1. Mg-La-Ni-Pd compound Mg3La3NiPd2 (P-62m, #189), -1% isotropic strain within the (10-10) plane: r2SCAN lattice constant c 4.091 Å, density 6.016 g/cm³, mean distance to the nearest neighbour 2.896 Å, shortest distance from La to its first shell of neighbours 3.070 Å, longest distance from La to its first shell of neighbours 3.450 Å, strain normal to the (10-10) plane 1.269 %
2. tantalum nickel boride (TaNiB) (Cmcm, #63), pressurized to 4 GPa: BEEF-vdW volume 11.1 Å³ per atom
3. Zr-W compound Zr5W2 (R-3m, #166): PET-MAD-S 1.6 (machine-learned potential) formation energy 0.17 eV per atom
4. Ga4Al3NP6 (R3m): MACE-MPA-0 (machine-learned potential) bulk modulus 90 GPa
5. Nb-Ru-Pt compound Nb3Ru4Pt (I4/mmm, #139): HSE06 density of states within about 0.2 eV of the Fermi level 0.395 states/eV per atom
6. barium chromium oxide (BaCr2O5) (Pmmn, #59), under uniaxial strain of +1.5% in the [001] direction: LDA magnetic moment 0.00 μB per atom
7. cesium scandium manganese chloride (CsScMnCl6) (P312, #149): PBEsol magnetic moment 0.56 μB per atom
8. iron indium antimonide (Fe6InSb) (P4/mmm, #123): HSE06 magnetic moment 2.18 μB per atom
9. Mo-Ir-Cu-Al compound MoIrCuAl5 (P3m1, #156): HSE06 theoretical band gap 0.00 eV
10. Y6MoO12 (R-3): r2SCANh theoretical smallest direct gap 3.645 eV
11. cesium barium arsenide (CsBaAs) (P-62m, #189): MS-B86bl hole mass (harmonic mean over directions) 0.347 m_e
12. lead magnesium tin sulfide (Pb2Mg3SnS6) (P3m1, #156): PET-OMat-S (machine-learned potential) formation energy -0.91 eV per atom
13. W-Co-Ni compound WCoNi6 (P4/mmm, #123): HSE06 density of states within about 0.2 eV of the Fermi level 0.293 states/eV per atom, spin polarisation near the Fermi level 42.05 %, largest spin moment on one atom 2.416 μB
14. Zr3SSe5 (Cm, #8): r2SCAN+rVV10 density 5.118 g/cm³, mean distance to the nearest neighbour 2.645 Å, lattice constant a 13.93 Å, lattice constant b 3.771 Å, lattice constant c 8.977 Å, β of the conventional cell 105.4 °
15. IrSb (P63mc): PBEsol volume 24.3 Å³ per atom
16. nitrogen (Cmcm, #63), pressurized to 4.5 GPa: r2SCAN+D3(BJ) electron effective mass 1.44 electron masses
17. Mo-Ru compound MoRu5 (Cmmm, #65): HSE06 density of states within about 0.2 eV of the Fermi level 0.789 states/eV per atom
18. cesium indium bismuth iodide (Cs2InBiI6) (Fm-3m, #225), +3% isotropic strain within the (111) plane: TPSSh theoretical band gap 1.20 eV
19. anticotunnite lithium oxide, +1.5% isotropic strain within the (100) plane: rigid-ion Morse (force field) energy relative to the unstrained cell 2.207 meV/atom, mean in-plane stress, positive in tension 2.899 GPa
20. Fe-Pt-Pd-Ni compound Fe3Pt2PdNi6 (Pmm2, #25), pressurized to 2.5 GPa: PBEsol theoretical band gap 0.00 eV
21. Zr4MoGa (P4/mcc): HSE06 bulk modulus 121 GPa
22. SrFeRhAs2 (C2): HSE06 density of states within about 0.4 eV of the Fermi level 0.299 states/eV per atom
23. cesium gallium telluride (CsGaTe2) (Ama2, #40): WC theoretical band gap 1.51 eV
24. Al2H2FBr3 (P3m1): PET-MAD-S 1.6+D3(BJ) (machine-learned potential) volume 15.2 Å³ per atom
25. lanthanum titanium antimonide (La3TiSb5) (P63/mcm, #193), under uniaxial strain of -3% in the [11-20] direction: PET-OMAD-S (machine-learned potential) volume 26.7 Å³ per atom
26. CsRb3P2Br10 (Pmm2, #25), pressurized to 1.5 GPa: HSE06 longest distance from Rb to its first shell of neighbours 3.834 Å, change in volume -10.87 %
27. RuPd3Ge2Si2 (P4mm, #99), +1.5% biaxial strain parallel to (001), zero out-of-plane strain: r2SCAN magnetic moment 0.07 μB per atom
28. Co-Pd-Ni compound Co5Pd2Ni5 (C2/m, #12), -2% isotropic strain within the (010) plane: r2SCAN longest distance from Ni to its first shell of neighbours 2.639 Å, strain normal to the (010) plane 2.266 %
29. strontium orthosilicate (I4/mmm, #139): MACE-MPA-0+D3(BJ) (machine-learned potential) elastic constant C44 78.58 GPa, Poisson's ratio (Hill average) 0.242, longitudinal speed of sound in a polycrystal 6.963 km/s, transverse speed of sound in a polycrystal 4.064 km/s, elastic Debye temperature 585.0 K
30. Pb5MgSe3S3 (P4/mmm, #123): PET-MAD-S 1.6 (machine-learned potential) elastic constant C44 9.16 GPa, Poisson's ratio (Hill average) 0.312, longitudinal speed of sound in a polycrystal 3.289 km/s, transverse speed of sound in a polycrystal 1.720 km/s, elastic Debye temperature 190.8 K
31. Mn-Rh-In compound MnRh2In (P4/mmm, #123), +2% biaxial strain parallel to (001), zero out-of-plane strain: rMS-RPBEl magnetic moment 1.15 μB per atom
32. ordered InAs0.875Sb0.125 (P-4m2, #115): HSE06 formation energy -0.34 eV per atom